Computed values

Q: What does SevenNet-0 (machine-learned potential) give for AlNi3WMo2Ge2 (Pm, #6) (remark: doubtful: it relaxed to a cell whose proportions differ from the given one's by over 8%)?
A: The formation energy is -0.2 eV/atom.

Task: estimate the r2SCAN meta-GGA result for GaInPt (P4/nmm, #129).
Answer: formation energy -0.6 eV/atom

Q: What does SevenNet-l3i5 (machine-learned potential) give for Ni2NdMgP2 (P-3m1, #164)?
A: The formation energy is -0.9 eV/atom.

Task: estimate the AM05 result for RuZrSb (P31m, #157).
Answer: formation energy -0.6 eV/atom

Task: estimate the rev-vdW-DF2 result for ICl3 (P-1).
Answer: formation energy -0.5 eV/atom
In experiments on it, the formation enthalpy is -178 kJ/mol for I2Cl6 (triclinic).

Task: estimate the SCAN result for Ca2N2S (C2/c, #15) (remark: doubtful: it includes the strain energy of another functional's geometry).
Answer: formation energy -1.3 eV/atom

Q: What does rev-vdW-DF2 give for Bi2SSeTe (Pm)?
A: The formation energy is -0.4 eV/atom.

Task: estimate the r2SCAN meta-GGA result for NiCuCo2Mo4 (Pmm2, #25).
Answer: formation energy 0.2 eV/atom